DFT results

linear response in PBEsol predicts that Ba2N (#166) has an electron-phonon coupling strength of 0.54.
linear response in PBEsol predicts that CaMg (#221) has an electron-phonon coupling strength of 0.26.